Simulation summary

Q: What does DFT (PBEsol) give for ordered Ga0.5Al0.5N in R3m (R3m-type order, 25% pairs of dissimilar atoms)?
A: The E − E(R3m order, 38% unlike pairs) is 0.445 meV per atom.